Calculated properties

Formula	Symmetry	Case	Theory	Adsorption energy of whole O2 in r2SCAN [eV]
Pt2Ge	I4/mmm	(001) surface	r²SCAN	-0.18